1. gas-phase dissociation MoO(Me-amd) → MoO + Me-amd, Me-amd: N,N'-dimethylacetamidinato: B2GP-PLYP-D3(BJ)//ωB97X-D3(BJ) (remark: not checked against measurements) bond dissociation energy at 0 K 4.84 eV
2. the gas-phase dissociation HfCl3(dmp) → HfCl3 + dmp, dmp: 3-dimethylaminopropyl: ωB97M-V//ωB97X-D3(BJ) (remark: not checked against measurements) bond dissociation energy at 0 K 4.22 eV
3. gas-phase dissociation MoCp2H → MoCpH + Cp: B2GP-PLYP-D3(BJ)//ωB97X-D3(BJ) (remark: not checked against measurements; a ground state's spin is unsure) bond dissociation energy at 0 K 5.24 eV
4. the gas-phase dissociation WO2F2 → WO2F + F: ωB97M-V//ωB97X-D3(BJ) (remark: not checked against measurements) bond dissociation energy at 0 K 6.02 eV
5. the gas-phase dissociation SeH(SiMe3) → Se(SiMe3) + H: CCSD(T)//ωB97X-D3(BJ) (remark: not checked against measurements) bond dissociation energy at 0 K 3.29 eV
6. SiHFBr → SiHF + Br (gas phase): PBE0-D3(BJ)//ωB97X-D3(BJ) (remark: not checked against measurements) bond dissociation energy at 0 K 2.89 eV
7. the gas-phase dissociation Te(vinyl)2 → Te(vinyl) + C2H3: PBE0-D3(BJ)//ωB97X-D3(BJ) (remark: not checked against measurements) bond dissociation energy at 0 K 2.58 eV
8. PtCl2(CO) → PtCl(CO) + Cl (gas phase): CCSD(T)//ωB97X-D3(BJ) (remark: not checked against measurements) bond dissociation energy at 0 K 2.55 eV
9. GaH2Br → GaH2 + Br (gas phase): CCSD(T)//ωB97X-D3(BJ) (remark: not checked against measurements) bond dissociation energy at 0 K 3.96 eV
10. the gas-phase dissociation HO2 → O2 + H, parent molecule: hydroperoxyl radical: r2SCAN-D4//ωB97X-D3(BJ) (remark: not checked against measurements) bond dissociation energy at 0 K 1.88 eV
11. AlF(OH)2 → Al(OH)2 + F (gas phase): B2GP-PLYP-D3(BJ)//ωB97X-D3(BJ) (remark: not checked against measurements) bond dissociation energy at 0 K 6.71 eV
12. InClBr2 → InClBr + Br (gas phase): PBE0-D3(BJ)//ωB97X-D3(BJ) (remark: not checked against measurements) bond dissociation energy at 0 K 3.12 eV
13. gas-phase dissociation SiH2(NMe2)2 → SiH(NMe2)2 + H: PBE0-D3(BJ)//ωB97X-D3(BJ) (remark: not checked against measurements) bond dissociation energy at 0 K 3.70 eV
14. gas-phase dissociation EtCpH → C5H5 (SMILES [C]1=CC=CC1) + C2H5, parent molecule: 1-ethylcyclopentadiene: r2SCAN-D4//ωB97X-D3(BJ) (remark: not checked against measurements) bond dissociation energy at 0 K 4.16 eV
15. gas-phase dissociation InMe3(NMe3) → InMe3 + NMe3: PBE0-D3(BJ)//ωB97X-D3(BJ) (remark: not checked against measurements) bond dissociation energy at 0 K 0.77 eV
16. BF(OH)2 → B(OH)2 + F (gas phase): CCSD(T)//ωB97X-D3(BJ) (remark: not checked against measurements) bond dissociation energy at 0 K 7.24 eV